Calculated properties

crystal, symmetry, case, functional, remark, result
Li2Ca, Fd-3m, r2SCAN structure, LAK + Boltzmann transport with a constant mean free path, the same calculation in r2SCAN missed its lab check, ordinary Hall coefficient R0 in the weak-field limit at 295 K (negative for electron-like carriers) -1.38 ×10⁻¹⁰ m³/C
α-cristobalite SiO2(101) with 4.9 Si-H per nm², -, "reaction Si-H* + aniline → Si-NHPh* + H2, 1.63 nm² cell, gas at 10 Pa", transition-state theory on ωB97M-V//r2SCAN+rVV10, r2SCAN+rVV10 missed its lab check on sticking probabilities, "Arrhenius activation energy of the reaction from the adsorbed state at 250 °C 1.89 eV; log10 of the first-order rate constant for reaction of the adsorbed species, in s⁻¹, at 250 °C -6.3; log kb (base 10, backward reaction, s⁻¹) at 250 °C -13.4; log10 γ (γ = reaction probability per collision) at 250 °C -19.0"
polar orthorhombic (Pca21) ZrO2 with Y on 6.25% of the cation sites and compensating vacancies on 1.56% of the O sites, -, "(111) film at 0% biaxial strain, one quasi-random Zr30Y2O63 cell, single domain, axis 1 the long one and 3 along the polarization as counted from fluorite", r²SCAN, not checked against measurements, e33 -1.23 C/m2; e31 -1.48 C/m2; e32 -1.71 C/m2; e15 -0.22 C/m2; e24 0.72 C/m2
gaseous V(OiPr)2⁺, -, "triplet, cation of: diisopropoxovanadium", ωB97X-D3(BJ), -, zero-point energy 5.386 eV
vapor-phase conversion of TiCl₄ to Ti(N(CH₃)₂)Cl₃ by protonolysis with HN(CH₃)₂ (byproduct HCl), -, -, ωB97M-V//ωB97X-D3(BJ), -, Eckart-barrier tunneling enhancement factor at the highest saddle point at 100 °C 1.2; Eckart-barrier tunneling enhancement factor at the highest saddle point at 200 °C 1.1; Eckart-barrier tunneling enhancement factor at the highest saddle point at 300 °C 1.1; Eckart-barrier tunneling enhancement factor at the highest saddle point at 400 °C 1.1
gas-phase reaction SbMeCl2 → SbCl2 + Me, -, -, r2SCAN-D4//PBE0-D3(BJ), -, BDE at 298 K 227.7 kJ/mol
interstitial Mo in amorphous TiN, -, "inserted into the largest voids, then relaxed, average over sites", RPBE on r2SCAN geometries, not checked against measurements; a learned potential made the glass; the glass settled further at some sites, solution energy with respect to elemental bulk Mo 1.04 eV
bare monoclinic HfO2(-111), -, "O atom (bonded to H and C, and to Hf of the surface; donating an H bond to O) of intact adsorbed acetylacetone (enol), coverage 0.76 per nm²", HSE06 ΔSCF on r2SCAN+rVV10 geometries, "not checked against measurements; at best metastable, as a reacted form is lower", core-level O 1s binding-energy shift (relative to O bonded to H and C in gaseous Hacac) -0.64 eV